Simulation summary

The etch step (*Si)Si(OH)3 → *Si(OH) + Si(OH)2(g) (Si(OH)2 leaving) on H/Si(111) at a coverage of one H on every top-layer Si atom (1.15 nm² cell) was studied in r2SCAN+rVV10, where its zero-point correction to the reaction energy (to the separated products) equals -0.07 eV.